Task: estimate the r2SCAN meta-GGA result for the recoil ejection of GeCl from the surface of bare p(2×2) buckled-dimer (100) surface of germanium modified by adding 3.1 chlorine atoms per square nanometer (outward momentum normal to the surface imparted to the entire GeCl moiety, attached via 3 Ge–Ge bonds with its Ge lying 2.03 Å beneath the topmost atom, 1.28 nm² simulation cell, 0 K).
Answer: mean d_Ge-Ge to the surface prior to the kick 2.48 angstrom, Ge-Cl bond distance internal to the group, pre-kick 2.17 angstrom and initial net Bader charge of the group -0.05 e